crystal, case, theory, remark, molecular adsorption energy (negative if bound) [eV]
hydroxylated α-cristobalite SiO2(101) (4.9 single silanols/nm²), "MoOCl4 adsorbed, lateral cell area: 1.63 nm²", HSE06-D3(BJ)//r2SCAN+rVV10, not checked against measurements, -1.00
bare Ru(0001) surface, "bis(ethylcyclopentadienyl)ruthenium adsorbed on a full inhibitor layer of diethyl sulfide (bound by Et2S → C2H5S* + C2H5*; 2.5 per nm²), lateral cell area: 1.57 nm²", r2SCAN+rVV10, not checked against measurements, -0.80